Calculated properties

gas-phase electron-impact dissociative ionization RuO(OH)$_2$ + e⁻ → OH⁺ + RuO(OH) + 2e⁻ / ωB97M-V//ωB97X-D3(BJ) (remark: not checked against measurements; a ground state's spin is unsure) / thermochemical threshold energy at 0 K: 16.25 eV
the gas-phase dissociative ionization e⁻ + SeF6 → SeF5⁺ + F + 2 e⁻ / B2GP-PLYP-D3(BJ)//ωB97X-D3(BJ) (remark: not checked against measurements) / thermochemical threshold energy at 0 K: 14.44 eV
gas-phase dissociative electron attachment e⁻ + InMe2(CH2tBu) → InMe2 + CH2tBu⁻ / B2GP-PLYP-D3(BJ)//ωB97X-D3(BJ) (remark: not checked against measurements) / thermochemical threshold energy at 0 K: 2.56 eV
gas-phase DEA reaction CrO$_2$F + e⁻ → CrOF⁻ + O / CCSD(T)//ωB97X-D3(BJ) (remark: not checked against measurements; a large triples correction; spin-contaminated) / thermochemical threshold energy at 0 K: 3.34 eV
the gas-phase dissociative electron attachment e⁻ + GeEt4 → GeEt3 + C2H5⁻ / PBE0-D3(BJ)//ωB97X-D3(BJ) (remark: not checked against measurements) / thermochemical threshold energy at 0 K: 3.53 eV
gas-phase electron-impact dissociative ionization e + Rh(SiH$_3$)(CO)$_4$ → Rh(CO)$_4$⁺ + SiH$_3$ + 2e / PBE0-D3(BJ)//ωB97X-D3(BJ) (remark: not checked against measurements) / thermochemical threshold energy at 0 K: 9.29 eV
gas-phase ion-pair formation e⁻ + Mo(NtBu)(NH2)2 → Mo(NtBu)(NH2)⁺ + NH2⁻ + e⁻ / PBE0-D3(BJ)//ωB97X-D3(BJ) (remark: not checked against measurements; a ground state's spin is unsure) / thermochemical threshold energy at 0 K: 9.19 eV
the gas-phase dissociative ionization e⁻ + WOS → WO⁺ + S + 2 e⁻ / CCSD(T)//ωB97X-D3(BJ) (remark: not checked against measurements; some of this molecule's thresholds have a large triples correction; a ground state's spin is unsure) / thermochemical threshold energy at 0 K: 12.66 eV
gas-phase dissociative electron attachment e⁻ + AsH(OMe) → As(OMe)⁻ + H / r²SCAN-D4//ωB97X-D3(BJ) (remark: not checked against measurements) / thermochemical threshold energy at 0 K: 1.98 eV
the gas-phase dissociative ionization e⁻ + BMe2Et → BMe2 + C2H5⁺ + 2 e⁻ / r²SCAN-D4//ωB97X-D3(BJ) (remark: not checked against measurements) / thermochemical threshold energy at 0 K: 12.17 eV
gas-phase electron-impact dissociative ionization AsF$_2$Cl + e⁻ → F⁺ + AsFCl + 2e⁻ / B2GP-PLYP-D3(BJ)//ωB97X-D3(BJ) (remark: not checked against measurements) / thermochemical threshold energy at 0 K: 22.07 eV
gas-phase electron-impact dissociative ionization OsOF$_4$ + e⁻ → O⁺ + OsF$_4$ + 2e⁻ / B2GP-PLYP-D3(BJ)//ωB97X-D3(BJ) (remark: not checked against measurements; a ground state's spin is unsure) / thermochemical threshold energy at 0 K: 18.73 eV
gas-phase dissociative ionization e⁻ + Co(CO)2(NO)(CNMe) → Co(CO)2(NO) + CNMe⁺ + 2 e⁻, CNMe: methyl isocyanide / r²SCAN-D4//ωB97X-D3(BJ) (remark: not checked against measurements) / thermochemical threshold energy at 0 K: 13.06 eV
the gas-phase dissociative electron attachment e⁻ + Zr(NMe2)2(OH) → Zr(NMe2)2 + OH⁻ / B2GP-PLYP-D3(BJ)//ωB97X-D3(BJ) (remark: not checked against measurements; a ground state's spin is unsure) / thermochemical threshold energy at 0 K: 3.94 eV
the gas-phase ion-pair formation e⁻ + MoCpCl(CO) → MoCp(CO)⁺ + Cl⁻ + e⁻ / ωB97M-V//ωB97X-D3(BJ) (remark: not checked against measurements) / thermochemical threshold energy at 0 K: 7.30 eV
gas-phase DEA reaction ReO$_3$F + e⁻ → ReO$_2$F + O⁻ / ωB97M-V//ωB97X-D3(BJ) (remark: not checked against measurements) / thermochemical threshold energy at 0 K: 4.18 eV
gas-phase electron-impact dissociative ionization CF$_3$CF$_2$CHF$_2$ + e⁻ → CHF$_2$⁺ + C$_2$F$_5$ + 2e⁻, parent molecule: 1,1,1,2,2,3,3-heptafluoropropane / B2GP-PLYP-D3(BJ)//ωB97X-D3(BJ) (remark: this method's mean absolute error is over its lab check's limit) / thermochemical threshold energy at 0 K: 12.48 eV
gas-phase ion-pair formation e⁻ + SbCl2(NHMe) → SbCl(NHMe)⁺ + Cl⁻ + e⁻ / B2GP-PLYP-D3(BJ)//ωB97X-D3(BJ) (remark: not checked against measurements) / thermochemical threshold energy at 0 K: 6.89 eV
gas-phase ion-pair production with cation rearrangement (e⁻ + P(CF$_3$)$_2$ → P(CF$_3$)⁺ + CF$_3$⁻ + e⁻) / ωB97M-V//ωB97X-D3(BJ) (remark: not checked against measurements) / thermochemical threshold energy at 0 K: 9.01 eV
gas-phase electron-impact dissociative ionization Sr(O$_2$CH) + e⁻ → O$_2$CH⁺ (rearranged) + Sr + 2e⁻ / PBE0-D3(BJ)//ωB97X-D3(BJ) (remark: not checked against measurements) / thermochemical threshold energy at 0 K: 12.33 eV
gas-phase ion-pair formation e⁻ + CH3CF=CH2 → CH2=CF⁻ + CH3⁺ + e⁻, parent molecule: 2-fluoropropene / PBE0-D3(BJ)//ωB97X-D3(BJ) (remark: not checked against measurements) / thermochemical threshold energy at 0 K: 13.14 eV
the gas-phase dissociative electron attachment e⁻ + GaMe2(NMe3) → GaMe2⁻ + NMe3 / ωB97M-V//ωB97X-D3(BJ) (remark: not checked against measurements) / thermochemical threshold energy at 0 K: -0.25 eV
gas-phase dissociative ionization e⁻ + Ir(hfac)(C2H4)2 → Ir(C2H4)2⁺ + hfac + 2 e⁻, hfac: hexafluoroacetylacetonato / r²SCAN-D4//ωB97X-D3(BJ) (remark: not checked against measurements; a ground state's spin is unsure) / thermochemical threshold energy at 0 K: 11.60 eV
gas-phase dissociative electron attachment e⁻ + SeCl(NMe2) → Se(NMe2) + Cl⁻ / ωB97M-V//ωB97X-D3(BJ) (remark: not checked against measurements) / thermochemical threshold energy at 0 K: -1.03 eV